Calculated properties

1. HfMo₂N₃ (C2/m): PET-MAD-S 1.6 (machine-learned potential) lowest q = 0 optical phonon frequency ν_opt (minus sign if imaginary) 50.41 cm⁻¹
2. TiPtSi (Pnma), +1% biaxial strain in the (010) plane: DFT-PBEsol lowest q = 0 optical phonon frequency ν_opt (minus sign if imaginary) 77.11 cm⁻¹
3. Pb2HfSnO6 (I4mm): DFT-PBEsol lowest q = 0 optical phonon frequency ν_opt (minus sign if imaginary) -84.07 cm⁻¹, average high-frequency dielectric constant 5.980, n∞ (orientational average) 2.445, Δn (ne − no) -0.069
4. TiSi₄C₅ (R3m): DFT-PBE lowest q = 0 optical phonon frequency ν_opt (minus sign if imaginary) 95.28 cm⁻¹
5. sodium octafluoroprotactinate (I4/mmm), +2.4% uniaxial strain along [001]: DFT-PBEsol lowest q = 0 optical phonon frequency ν_opt (minus sign if imaginary) 41.84 cm⁻¹, average high-frequency dielectric constant 2.253, n∞ (orientational average) 1.501, Δn (ne − no) -0.011
6. dihafnium nitride (P4₂/mnm): SevenNet-l3i5 (machine-learned potential) lowest q = 0 optical phonon frequency ν_opt (minus sign if imaginary) 34.90 cm⁻¹
7. SrCd₂O₃ (Cmmm): CHGNet 0.3.0 (machine-learned potential) lowest q = 0 optical phonon frequency ν_opt (minus sign if imaginary) -241.7 cm⁻¹
8. ordered GaTe₀.₅Se₀.₅, sheet, +3% biaxial strain in its plane: DFT-r2SCAN lowest q = 0 optical phonon frequency ν_opt (minus sign if imaginary) 51.48 cm⁻¹